| formula | case | functional | remark | bond length Br-Ta (to the surface) [Å] | hydrogen-bond length from H to its acceptor (accepted from O) [Å] | height above the adsorbate-free surface's top heavy atom [Å] |
|---|---|---|---|---|---|---|
| amorphous Ta₂O₅ surface at a coverage of 4.7 OH per nm² | Br atom (bonded to Ta of the surface; accepting an H bond from O) of reacted HBr (split into Br (on Ta) and H (on O)), coverage = 0.79/nm2 | r2SCAN+rVV10 | one small patch, and a learned potential made the glass; the surface is metastable, as it has a lower form; other products may be lower | 2.70 | 2.31 | -0.6 |